Simulation summary

When tetragonal YAu8Zn4 (space group I4/mmm, tetragonal) is calculated with DFT-r2SCAN, the mean atomic volume is 17.4 Å^3/atom.